Calculated properties

[RPBE] Fe3Sn4 (C2/m), (510) facet: surface energy = 0.8 J/m²